* Rb2GeBr3Cl2I (Cm), Cm order with 50% unlike pairs: HSE median energy of the optical transitions 8.178 eV
* Bi2SrS4 (Cmcm, orthorhombic): r²SCAN median energy of the optical transitions 3.763 eV
* cotunnite HfO2, +1% [010] uniaxial strain: GGA-PBEsol median energy of the optical transitions 8.752 eV, energy relative to the unstrained cell 0.778 meV/atom, uniaxial stress, positive in tension 2.858 GPa
* Bi4Ge3O12 (I4/mmm, tetragonal): rev-vdW-DF2 median energy of the optical transitions 6.144 eV
* MoO3-II (P21/m): rev-vdW-DF2 median energy of the optical transitions 5.179 eV
* Ba2Ca4TiO8 (I4/mmm), on the lattice of Ba2Sr4TiO8: GGA-PBEsol median energy of the optical transitions 7.091 eV
* CsRbK2Cl4 (P2/m): HSE06+BSE median energy of the optical transitions 8.805 eV
* HfAl2BaO6 (R-3, rhombohedral): revTPSS median energy of the optical transitions 10.32 eV
* CdNaF3 (R3c, rhombohedral), +1% [11-20] uniaxial strain: r²SCAN median energy of the optical transitions 12.79 eV, energy relative to the unstrained cell 0.191 meV/atom, uniaxial stress, positive in tension 0.518 GPa
* GaBi3S3Te3 (Pm, monoclinic), ε_biax = +2.4% in the (001) plane: rev-vdW-DF2 median energy of the optical transitions 2.422 eV, energy relative to the unstrained cell 6.110 meV/atom, mean in-plane stress, positive in tension 1.379 GPa
* HfPbO3 (R3c, rhombohedral): HSE06+BSE median energy of the optical transitions 6.275 eV
* 4H-SnS2, at 2 GPa: r2SCAN+rVV10 median energy of the optical transitions 5.741 eV
* Ni2In-type SrF2 (P6_3/mmc, hexagonal), at 12 GPa: r²SCAN median energy of the optical transitions 15.14 eV
* FeRuHfGe (F-43m, cubic): r2SCAN+rVV10 median energy of the optical transitions 2.543 eV
* tetragonal perovskite TiBaO3, applied [100]–[001] shear of +5.4%: SCAN median energy of the optical transitions 7.207 eV, energy relative to the unstrained cell 12.35 meV/atom, shear stress 5.843 GPa
* TiPbO3 (R3m, rhombohedral), in the PbHfO3 lattice: GGA-PBEsol median energy of the optical transitions 5.599 eV
* NiKO6I (P312, trigonal): SCAN median energy of the optical transitions 4.524 eV
* SnSeO5 (C2/c, monoclinic), at 3 GPa: r²SCAN median energy of the optical transitions 9.569 eV
* CaIrO3-type MgSiO3, ε_biax = -3% in the (001) plane: SCAN median energy of the optical transitions 15.06 eV, energy relative to the unstrained cell 27.99 meV/atom, mean in-plane stress, positive in tension -18.84 GPa
* pyrite-type GeN2, -3% [111] uniaxial strain: r²SCAN median energy of the optical transitions 9.021 eV, energy relative to the unstrained cell 15.86 meV/atom, uniaxial stress, positive in tension -19.41 GPa
* GeS (Amm2, orthorhombic), in the SnS lattice: r2SCAN+rVV10 median energy of the optical transitions 3.421 eV
* HgTlF3 (Pm-3m, cubic): HSE06+BSE median energy of the optical transitions 6.973 eV
* ordered Sn0.25Ge0.75Se0.75Te0.25 (Amm2, orthorhombic), +2% (100) biaxial strain, out-of-plane dimension fixed: LDA median energy of the optical transitions 1.595 eV, energy relative to the unstrained cell 6.908 meV/atom, mean in-plane stress, positive in tension 2.278 GPa
* ZnSnSi2O6 (R3, rhombohedral), in the SnZnGe2O6 lattice: rev-vdW-DF2 median energy of the optical transitions 7.261 eV